Computed values

- MnPt6Ge [P4/mmm]: r²SCAN average volume per atom 15.1 A^3/atom